Computed values

| crystal | functional | remark | energy of the configuration with broken surface bonds relative to the lowest-energy intact one [eV] |
|---|---|---|---|
| Sb_3 on H-terminated Si(100)-(2×1), one H per dimer atom | r2SCAN+rVV10 | this method missed its lab check; reactions weren't searched for, so a lower one may exist | -0.88 |